Relaxed structures from a DFT study of S on Zn's site at the S core of the 30° Shockley partial in ZnS (F-43m)

They can include metastable forms and reference structures, such as a clean host or a free molecule. Learned potentials proposed many of the starting structures, and made any amorphous part.

The host after the guest has left (288 S and 288 Zn atoms), relaxed in r2SCAN:
576
Lattice="20.4859 -18.6917 0.9476 19.2474 18.6917 -1.1336 0 0 15.2456" pbc="T T T"
S 10.458 8.924 -0.543
Zn 12.67 9.684 -0.452
Zn 25.906 9.77 -0.537
S 12.69 12.044 -0.457
S 25.898 12.075 -0.503
S 14.927 5.822 -0.387
S 21.562 5.837 -0.361
Zn 17.124 6.594 -0.356
Zn 23.739 6.643 -0.425
S 17.107 8.934 -0.395
S 23.718 8.959 -0.447
Zn 19.308 9.719 -0.395
S 19.315 12.052 -0.379
Zn 14.91 12.805 -0.389
Zn 21.521 12.853 -0.413
Zn 21.62 3.512 -0.273
S 21.549 15.181 -0.349
Zn 17.179 15.943 -0.307
S 24.025 -0.402 -0.071
Zn 13.035 0.36 -0.066
Zn 19.612 0.393 -0.086
Zn 26.152 0.442 -0.103
S 15.386 -3.504 0.146
S 22.006 -3.499 0.092
Zn 17.559 -2.719 0.083
Zn 24.199 -2.742 0.118
S 28.748 -3.446 0.223
S 13.257 -6.626 0.337
Zn 28.736 -5.835 0.315
Zn 10.992 -2.721 0.278
Zn 8.855 -5.829 0.531
Zn 30.987 -2.776 0.54
S 8.826 -3.538 0.588
S 35.438 -3.538 0.624
Zn 4.516 -2.694 0.716
S 4.588 -0.365 0.829
S 31.176 -0.397 0.804
S 37.768 -0.406 0.754
Zn 35.604 0.391 0.798
Zn 2.431 0.411 0.908
S 35.747 2.72 0.979
Zn 4.852 3.512 1.099
Zn 31.472 3.61 1.11
S 31.45 5.903 1.175
Zn 29.252 0.632 1.318
S 29.257 2.876 1.347
Zn 7.13 6.588 1.281
S 9.408 2.67 1.351
S 11.585 5.802 1.438
Zn 27.026 6.697 1.351
S 27.018 8.997 1.359
Zn 24.811 12.874 1.411
Zn 11.619 3.437 1.502
S 24.86 5.861 1.478
Zn 13.789 6.571 1.507
Zn 20.442 6.617 1.543
S 13.785 8.926 1.462
S 20.418 8.946 1.51
Zn 15.993 9.696 1.508
Zn 22.612 9.745 1.464
S 16.009 12.041 1.518
S 22.611 12.067 1.486
Zn 18.221 12.826 1.53
Zn 9.653 0.308 1.625
S 16.135 2.721 1.625
S 22.742 2.72 1.641
Zn 18.318 3.497 1.644
Zn 24.89 3.548 1.558
S 18.253 5.831 1.557
S 18.259 15.164 1.592
Zn 20.476 15.969 1.566
S 20.734 -0.396 1.834
S 27.325 -0.384 1.832
Zn 16.318 0.39 1.817
Zn 22.896 0.397 1.818
S 14.161 -0.393 1.865
S 23.095 -15.94 2.031
S 18.686 -3.499 1.997
S 25.357 -3.491 2.043
Zn 14.259 -2.716 2.043
Zn 20.87 -2.728 1.986
Zn 18.714 -15.167 2.058
S 18.766 -12.835 2.126
S 25.383 -12.829 2.133
Zn 20.978 -12.051 2.106
S 20.989 -9.713 2.122
Zn 23.198 -8.947 2.135
S 16.555 -6.607 2.133
S 23.187 -6.6 2.095
Zn 18.745 -5.828 2.085
Zn 25.393 -5.849 2.136
Zn 27.564 -2.754 2.091
Zn 14.413 -12.025 2.205
S 14.391 -9.716 2.237
S 27.627 -9.738 2.21
Zn 16.587 -8.927 2.159
S 29.849 -6.607 2.239
Zn 12.145 -5.829 2.244
S 12.1 -3.527 2.183
Zn 29.839 -8.982 2.296
Zn 9.974 -8.921 2.379
S 9.955 -6.62 2.422
Zn 32.074 -5.881 2.392
S 32.109 -3.516 2.448
Zn 34.351 -2.767 2.532
Zn 7.777 -2.698 2.518
S 5.57 -3.503 2.612
S 34.48 -0.417 2.693
Zn 5.696 0.431 2.733
Zn 32.352 0.433 2.732
Zn 38.88 0.4 2.667
S 1.314 -0.385 2.805
S 7.809 -0.404 2.824
Zn 34.7 3.534 2.895
S 32.484 2.742 2.998
S 5.951 2.761 3.017
Zn 30.354 6.688 3.095
Zn 8.221 3.462 3.182
S 8.23 5.825 3.205
S 28.148 5.93 3.245
Zn 28.121 3.645 3.265
Zn 10.454 6.559 3.329
S 10.459 8.93 3.269
Zn 25.907 9.774 3.275
S 25.899 12.082 3.308
S 12.792 2.705 3.446
S 14.924 5.823 3.426
Zn 23.74 6.645 3.387
S 17.107 8.934 3.417
S 23.719 8.962 3.364
Zn 12.671 9.687 3.361
Zn 19.308 9.719 3.417
S 12.691 12.046 3.355
S 19.316 12.053 3.432
Zn 14.91 12.806 3.423
Zn 21.521 12.853 3.4
S 26.012 2.747 3.468
Zn 14.983 3.479 3.514
Zn 21.621 3.512 3.539
S 21.562 5.838 3.451
Zn 17.122 6.594 3.457
S 21.549 15.181 3.462
Zn 17.178 15.944 3.504
S 19.45 2.72 3.563
S 10.904 -0.436 3.677
S 17.441 -0.391 3.738
S 24.026 -0.403 3.74
Zn 19.607 0.392 3.725
Zn 26.152 0.442 3.709
Zn 13.026 0.379 3.767
Zn 22.008 -15.166 3.939
S 22.006 -3.5 3.904
Zn 17.556 -2.719 3.893
Zn 24.199 -2.743 3.93
S 19.785 -15.956 3.957
S 22.067 -12.825 4.01
Zn 24.289 -12.06 4.038
Zn 17.687 -12.045 4.039
S 24.307 -9.71 4.046
Zn 19.886 -8.938 4.028
S 19.863 -6.605 3.994
Zn 15.438 -5.821 4.039
Zn 22.061 -5.84 3.994
S 15.383 -3.502 3.953
S 28.749 -3.444 4.035
S 15.48 -12.837 4.101
S 17.684 -9.718 4.06
Zn 26.523 -8.96 4.107
Zn 13.286 -8.93 4.148
S 13.257 -6.623 4.138
S 26.526 -6.596 4.055
Zn 28.737 -5.832 4.128
Zn 10.999 -2.705 4.107
S 11.084 -9.704 4.269
Zn 8.857 -5.828 4.344
S 8.833 -3.529 4.412
S 35.438 -3.538 4.435
Zn 30.988 -2.775 4.351
Zn 4.514 -2.695 4.534
S 4.58 -0.364 4.645
S 31.177 -0.396 4.615
S 37.766 -0.405 4.563
Zn 35.603 0.392 4.61
Zn 2.421 0.413 4.723
Zn 9.053 0.319 4.842
S 35.747 2.721 4.791
Zn 4.845 3.513 4.924
Zn 31.472 3.609 4.921
S 31.45 5.903 4.986
Zn 29.253 0.631 5.128
S 9.33 2.676 5.098
Zn 7.126 6.592 5.105
S 29.257 2.875 5.157
S 11.566 5.769 5.248
Zn 27.026 6.695 5.161
S 27.016 8.995 5.168
Zn 24.808 12.87 5.227
Zn 11.576 3.382 5.313
S 24.859 5.859 5.289
Zn 13.77 6.553 5.32
S 13.778 8.912 5.273
S 20.416 8.943 5.322
Zn 15.986 9.688 5.32
Zn 22.609 9.742 5.276
S 16.006 12.035 5.329
S 22.607 12.064 5.298
Zn 18.217 12.822 5.341
S 16.13 2.717 5.437
Zn 24.89 3.547 5.369
S 18.249 5.828 5.369
Zn 20.438 6.614 5.355
S 18.255 15.161 5.403
Zn 20.472 15.966 5.378
S 22.742 2.719 5.453
Zn 18.313 3.494 5.457
S 20.731 -0.397 5.644
S 27.325 -0.385 5.643
Zn 16.305 0.384 5.628
Zn 22.894 0.395 5.629
S 14.15 -0.396 5.679
S 23.09 -15.94 5.844
S 18.683 -3.499 5.807
Zn 20.867 -2.729 5.796
Zn 18.714 -15.167 5.87
S 18.767 -12.835 5.938
S 25.381 -12.828 5.948
Zn 20.979 -12.052 5.919
S 20.99 -9.713 5.934
S 16.553 -6.606 5.943
S 23.187 -6.602 5.908
Zn 18.743 -5.828 5.896
S 25.357 -3.492 5.856
Zn 27.564 -2.754 5.904
Zn 14.251 -2.718 5.853
Zn 14.413 -12.024 6.015
S 14.389 -9.714 6.045
S 27.625 -9.735 6.026
Zn 16.586 -8.927 5.969
Zn 23.199 -8.948 5.95
Zn 25.393 -5.85 5.951
Zn 12.147 -5.835 6.049
S 12.101 -3.54 5.994
Zn 29.839 -8.982 6.11
S 29.849 -6.608 6.051
Zn 9.973 -8.927 6.187
S 9.956 -6.628 6.228
Zn 32.073 -5.882 6.204
S 32.109 -3.516 6.26
Zn 34.351 -2.767 6.344
S 5.567 -3.51 6.426
Zn 7.779 -2.705 6.355
S 34.48 -0.417 6.504
Zn 32.352 0.433 6.544
Zn 38.874 0.4 6.478
S 1.307 -0.387 6.616
S 7.804 -0.41 6.604
Zn 5.683 0.4 6.577
Zn 34.699 3.535 6.706
S 5.935 2.741 6.833
S 32.484 2.742 6.81
Zn 30.353 6.685 6.906
Zn 8.204 3.429 6.993
S 8.226 5.803 7.016
Zn 28.12 3.643 7.076
S 28.147 5.927 7.055
Zn 10.448 6.544 7.139
S 10.456 8.919 7.08
Zn 25.903 9.764 7.086
S 25.893 12.068 7.119
S 12.772 2.679 7.249
S 14.915 5.811 7.236
Zn 23.737 6.639 7.198
S 17.101 8.927 7.228
S 23.715 8.955 7.176
Zn 12.667 9.68 7.172
Zn 19.302 9.713 7.228
S 12.689 12.04 7.166
S 19.31 12.047 7.243
Zn 14.908 12.802 7.234
Zn 21.515 12.846 7.212
S 26.011 2.746 7.279
Zn 14.958 3.464 7.32
S 21.559 5.834 7.262
Zn 17.112 6.586 7.267
S 21.539 15.173 7.273
Zn 17.176 15.942 7.315
S 19.447 2.717 7.374
Zn 21.618 3.509 7.35
S 10.912 -0.519 7.499
S 17.437 -0.393 7.547
Zn 19.604 0.389 7.535
Zn 26.152 0.441 7.52
S 24.025 -0.404 7.551
Zn 12.976 0.34 7.594
S 22.005 -3.501 7.715
Zn 17.552 -2.72 7.704
Zn 24.198 -2.744 7.742
S 19.784 -15.957 7.77
Zn 22.008 -15.167 7.756
S 22.068 -12.827 7.823
Zn 17.686 -12.044 7.85
Zn 19.884 -8.939 7.84
S 19.861 -6.605 7.805
Zn 15.434 -5.822 7.85
Zn 22.059 -5.841 7.805
S 15.379 -3.504 7.763
S 28.748 -3.446 7.847
S 15.479 -12.837 7.912
Zn 24.291 -12.065 7.858
S 17.682 -9.717 7.871
S 24.307 -9.714 7.861
Zn 26.525 -8.968 7.929
S 13.255 -6.627 7.949
S 26.526 -6.601 7.87
Zn 28.736 -5.835 7.94
Zn 13.284 -8.932 7.959
Zn 11.011 -2.722 7.953
S 11.083 -9.707 8.079
Zn 8.852 -5.849 8.153
S 8.838 -3.562 8.22
S 35.436 -3.541 8.247
Zn 30.988 -2.776 8.163
Zn 4.507 -2.708 8.351
S 31.177 -0.397 8.427
S 37.764 -0.407 8.376
Zn 35.602 0.391 8.422
S 4.556 -0.382 8.463
Zn 2.409 0.411 8.537
Zn 9.116 0.276 8.642
S 35.746 2.721 8.603
Zn 31.471 3.609 8.732
Zn 4.854 3.498 8.751
S 31.449 5.902 8.798
Zn 29.252 0.63 8.94
S 9.34 2.655 8.897
Zn 7.138 6.559 8.933
S 29.256 2.874 8.969
Zn 27.024 6.689 8.973
S 27.014 8.988 8.98
Zn 24.804 12.86 9.038
Zn 11.573 3.374 9.118
S 11.567 5.763 9.058
S 24.857 5.856 9.1
Zn 13.768 6.549 9.131
S 13.777 8.909 9.084
S 20.412 8.938 9.132
Zn 15.984 9.686 9.131
Zn 22.606 9.736 9.087
S 16.004 12.033 9.14
S 22.602 12.055 9.109
S 16.125 2.714 9.243
Zn 24.889 3.544 9.18
S 18.246 5.825 9.178
Zn 20.435 6.61 9.165
Zn 18.215 12.82 9.153
S 18.252 15.158 9.214
Zn 20.469 15.963 9.19
S 22.741 2.717 9.264
Zn 18.307 3.491 9.265
Zn 16.309 0.383 9.442
Zn 22.894 0.394 9.439
S 14.161 -0.404 9.494
S 20.731 -0.398 9.453
S 27.324 -0.386 9.454
S 18.682 -3.5 9.618
Zn 20.866 -2.729 9.607
S 23.09 -15.944 9.659
Zn 18.713 -15.167 9.682
S 18.765 -12.835 9.75
Zn 20.978 -12.052 9.732
S 20.988 -9.714 9.746
S 23.186 -6.603 9.719
Zn 18.74 -5.828 9.707
S 25.356 -3.493 9.667
Zn 27.563 -2.755 9.715
Zn 14.252 -2.721 9.668
S 25.385 -12.841 9.765
Zn 14.411 -12.025 9.827
S 27.628 -9.758 9.842
Zn 16.583 -8.927 9.78
Zn 23.197 -8.949 9.762
S 16.55 -6.607 9.754
Zn 25.392 -5.852 9.763
S 12.112 -3.564 9.828
S 14.387 -9.716 9.858
Zn 29.837 -8.99 9.921
S 29.848 -6.615 9.862
Zn 12.147 -5.854 9.869
Zn 9.972 -8.936 10
S 9.954 -6.64 10.04
Zn 32.072 -5.885 10.015
S 32.108 -3.519 10.071
Zn 7.765 -2.689 10.132
S 5.559 -3.527 10.236
Zn 34.35 -2.768 10.155
S 34.479 -0.419 10.316
Zn 38.873 0.399 10.292
S 1.302 -0.39 10.432
S 7.837 -0.439 10.371
Zn 5.742 0.358 10.365
Zn 32.352 0.433 10.356
Zn 34.699 3.534 10.518
S 32.483 2.741 10.622
S 5.952 2.714 10.65
Zn 30.352 6.684 10.719
Zn 8.236 3.335 10.825
S 8.239 5.749 10.84
Zn 28.12 3.642 10.888
S 28.146 5.926 10.868
Zn 10.444 6.536 10.947
S 10.455 8.913 10.891
Zn 25.903 9.761 10.897
S 25.893 12.063 10.931
S 14.918 5.811 11.046
Zn 23.737 6.638 11.009
S 17.102 8.927 11.039
S 23.714 8.953 10.987
Zn 12.666 9.678 10.982
Zn 19.302 9.713 11.039
S 12.688 12.039 10.977
Zn 14.907 12.802 11.046
Zn 21.515 12.847 11.022
S 12.775 2.676 11.06
S 26.011 2.745 11.091
Zn 14.958 3.462 11.127
S 21.559 5.834 11.073
Zn 17.114 6.586 11.077
S 19.31 12.047 11.054
S 21.54 15.173 11.084
Zn 17.176 15.941 11.128
S 19.447 2.718 11.183
Zn 21.618 3.509 11.16
Zn 19.61 0.39 11.346
Zn 26.152 0.441 11.331
S 10.894 -0.497 11.37
S 17.446 -0.394 11.359
S 24.024 -0.403 11.362
Zn 12.979 0.323 11.388
S 22.004 -3.5 11.526
Zn 17.555 -2.721 11.517
S 19.783 -15.958 11.582
Zn 22.009 -15.169 11.569
S 22.068 -12.828 11.635
S 19.859 -6.605 11.616
Zn 22.057 -5.84 11.616
S 15.384 -3.508 11.579
Zn 24.197 -2.743 11.552
S 15.478 -12.837 11.723
Zn 24.291 -12.068 11.667
Zn 17.685 -12.044 11.661
S 17.681 -9.717 11.682
S 24.307 -9.716 11.671
Zn 26.527 -8.973 11.736
Zn 19.883 -8.938 11.65
S 26.526 -6.606 11.68
Zn 15.435 -5.824 11.663
S 28.748 -3.448 11.658
Zn 11.002 -2.72 11.745
Zn 13.285 -8.938 11.775
S 13.257 -6.634 11.77
Zn 28.735 -5.837 11.75
S 11.082 -9.708 11.895
Zn 8.851 -5.845 11.961
S 8.831 -3.564 12.016
Zn 30.987 -2.777 11.974
S 35.436 -3.541 12.058
Zn 4.509 -2.707 12.154
S 31.176 -0.398 12.238
S 37.765 -0.408 12.19
Zn 35.602 0.39 12.234
S 4.571 -0.382 12.263
Zn 2.425 0.409 12.342
S 35.746 2.72 12.414
Zn 4.863 3.497 12.549
Zn 31.471 3.609 12.544
S 31.449 5.902 12.611
Zn 7.144 6.553 12.729
Zn 29.252 0.63 12.752
S 9.402 2.647 12.777
S 29.256 2.875 12.781
Zn 27.025 6.692 12.785
S 27.015 8.992 12.793
Zn 24.803 12.857 12.846
Zn 11.609 3.416 12.932
S 11.582 5.789 12.871
S 24.858 5.858 12.912
Zn 13.783 6.564 12.941
S 13.783 8.92 12.896
S 20.414 8.94 12.944
Zn 15.99 9.692 12.942
Zn 22.607 9.736 12.898
S 22.602 12.056 12.92
Zn 9.58 0.265 13.045
Zn 24.89 3.546 12.992
S 18.25 5.828 12.989
Zn 20.438 6.612 12.976
S 16.007 12.038 12.952
Zn 18.218 12.824 12.964
S 18.257 15.161 13.027
Zn 20.474 15.966 13
S 16.131 2.718 13.053
S 22.741 2.719 13.075
Zn 18.313 3.494 13.075
S 14.178 -0.404 13.297
S 20.733 -0.396 13.267
S 27.324 -0.385 13.266
Zn 16.325 0.388 13.251
Zn 22.896 0.395 13.252
S 18.684 -3.499 13.431
Zn 20.868 -2.728 13.419
S 23.098 -15.944 13.469
Zn 18.712 -15.168 13.493
Zn 20.977 -12.051 13.541
S 23.185 -6.601 13.529
Zn 18.742 -5.828 13.519
S 25.356 -3.492 13.477
Zn 27.563 -2.755 13.525
Zn 14.259 -2.721 13.48
S 18.765 -12.835 13.56
S 25.387 -12.841 13.573
Zn 14.412 -12.026 13.64
S 27.63 -9.762 13.649
S 20.987 -9.713 13.556
Zn 16.585 -8.928 13.593
Zn 23.196 -8.947 13.57
S 16.553 -6.607 13.568
Zn 25.391 -5.85 13.57
S 12.111 -3.555 13.632
S 14.389 -9.716 13.673
Zn 29.837 -8.99 13.729
S 29.848 -6.614 13.673
Zn 12.145 -5.85 13.682
Zn 9.971 -8.928 13.814
Zn 32.072 -5.884 13.825
S 9.952 -6.63 13.856
S 32.108 -3.519 13.882
Zn 7.754 -2.704 13.917
S 5.553 -3.529 14.046
Zn 34.35 -2.768 13.966
S 34.479 -0.418 14.128
Zn 5.742 0.391 14.15
Zn 38.88 0.398 14.102
S 7.804 -0.47 14.25
S 1.314 -0.387 14.242
Zn 32.351 0.433 14.167
Zn 34.699 3.534 14.329
S 32.484 2.741 14.433
S 5.965 2.733 14.458
Zn 30.353 6.688 14.531
Zn 8.246 3.375 14.643
Zn 28.121 3.645 14.699
S 8.241 5.772 14.654
S 28.147 5.929 14.68
Zn 10.45 6.551 14.758
S 12.796 2.698 14.88
S 26.012 2.747 14.903
Zn 14.982 3.476 14.942
S 19.449 2.72 14.995
S 10.915 -0.449 15.138
S 17.447 -0.391 15.174
S 19.785 -15.957 15.392
Zn 22.009 -15.168 15.373
S 22.067 -12.827 15.443
S 19.862 -6.604 15.428
Zn 22.059 -5.839 15.427
S 15.48 -12.838 15.535
Zn 24.289 -12.063 15.469
Zn 17.686 -12.045 15.473
S 17.683 -9.718 15.494
S 24.306 -9.712 15.479
Zn 26.525 -8.966 15.537
Zn 19.884 -8.938 15.462
S 26.526 -6.6 15.487
Zn 15.438 -5.823 15.476
Zn 13.285 -8.932 15.587
S 11.083 -9.703 15.706
